Computed values

[HSE06-D3(BJ)//r²SCAN+rVV10 with a ωB97M-V cluster correction] H/Ge(111) at a coverage of one H on every top-layer Ge atom, etch step (*Ge)SiHF2 + HF(g) → *GeH + SiHF3(g) (HF breaking the last Si-Ge back bond), 1.25 nm² cell (remark: r2SCAN+rVV10 missed its lab check on barriers): intrinsic activation barrier (referenced to the adsorbed reactants) = 1.51 eV, transition-state energy minus the sum of the isolated reactant energies = 1.29 eV, ΔE‡_rev (adsorbed products → TS) = 2.73 eV
[RPBE//r²SCAN+rVV10] Si(110), with one H on each top Si atom, etch step (*Si)(*SiH)2SiH + HBr(g) → (*SiH)2SiHBr + *SiH (HBr breaking the Si-Si back bond), 1.25 nm² cell (remark: r2SCAN+rVV10 missed its lab check on barriers): intrinsic activation barrier (referenced to the adsorbed reactants) = 2.44 eV, transition-state energy minus the sum of the isolated reactant energies = 2.49 eV, reverse barrier height = 2.47 eV, overall forward barrier (maximum energy rise between any two states in reaction order) = 2.49 eV
[HSE06 on r²SCAN geometries] amorphous phase of In-Ga-Zn-O with 1:2:1 cation stoichiometry, O atom (bonded to 3 Ga; 3.32 Å from the defect) at an O vacancy holding two H (charge 0; as two H on metals; the missing O was bonded to 3 In; nearest metals In at 2.1 Å, In at 2.1 Å, In at 2.1 Å, Ga at 3.2 Å and Zn at 3.7 Å) (remark: such values missed their lab check; a learned potential made the glass): ¹⁷O C_Q = 6.48 MHz
[r²SCAN-D4//ωB97X-D3(BJ)] gas-phase reaction SiCl(CH3)3 + cyclo[NHSiH2NHSiH2] → Si(CH3)3(NHSiH2NHSiH2Cl), second reactant: a molecular model of a silazane ring of two Si; surface modeled: silicon nitride (remark: not checked against measurements; a structure keeps a stray imaginary mode): Δ‡H at 298 K (singlet PES, referenced to separated reactants) = 87.4 kJ/mol
[ωB97M-V//ωB97X-D3(BJ)] dissociative ionization of gas-phase CH2NH2 by electron impact to give NH2CH⁺ + H + 2e⁻, parent molecule: aminomethyl radical (remark: not checked against measurements): reaction threshold energy from thermochemistry at 0 K = 11.30 eV
[LAK on r²SCAN geometries] amorphous InGaZnO4, O atom (bonded to 1 In, 1 Ga and 2 Zn at 1.84 to 2.29 Å), defect-free, quenched sample 7 (remark: such values missed their lab check; a learned potential made the glass): ¹⁷O C_Q = -2.47 MHz
[r²SCAN with semicore states] amorphous In-Ga-Zn oxide (In:Ga:Zn = 4:2:3), O atom (bonded to 2 In and 1 Ga at 1.84 to 2.18 Å), defect-free, quenched sample 5 (remark: such values missed their lab check; a learned potential made the glass): ¹⁷O C_Q = 5.74 MHz
[HSE06 on r²SCAN+rVV10 geometries] hexagonal wurtzite Zn0.67Mg0.33O with 2.08% oxygen deficiency in the form of uncompensated vacancies, stress-free, one quasi-random Zn32Mg16O47 cell, lowest unconstrained path found for polarization reversal in 48 formula units: calculated energy band gap (at the transition state) = 2.5 eV
[a collision-limit estimate on PBE0-D3(BJ)] gas-phase reaction Sc(SiH3)3 → Sc(SiH3)2 + SiH3 (remark: not checked against measurements): log10 of an upper bound on the high-pressure rate constant in s⁻¹ at 200 °C = -6.2, log10 of an upper bound on the high-pressure rate constant in s⁻¹ at 300 °C = -2.2, log10 of an upper bound on the high-pressure rate constant in s⁻¹ at 400 °C = 0.6
[DFT-r2SCAN] wz-GaN:Li,Nb with 16.7% Li and 16.7% Nb as percentages of all cation sites, stress-free, one quasi-random Ga32Li8Nb8N48 cell (remark: the same calculation in r2SCAN+rVV10 missed its lab check; the gap is narrow, which makes responses unsure): high-frequency dielectric constant perpendicular to the c axis = 6.69, high-frequency dielectric constant parallel to the c axis = 7.18
[rev-vdW-DF2//r²SCAN+rVV10] clean TiN(100) surface, bis(ethylcyclopentadienyl)ruthenium adsorbed on a full inhibitor layer of butylphosphonic acid (bound by BuPO3H2 → PC4H10O3* + ½ H2; 5.6 per nm²), 1.78 nm² cell (remark: not checked against measurements; its electronic state is in doubt): non-dissociative adsorption energy (negative if bound) = -0.39 eV
[B2GP-PLYP-D3(BJ)//ωB97X-D3(BJ)] gas-phase dissociative ionization e⁻ + Se(SiMe3)Cl → SeCl⁺ + SiMe3 + 2 e⁻ (remark: not checked against measurements): reaction threshold energy from thermochemistry at 0 K = 12.65 eV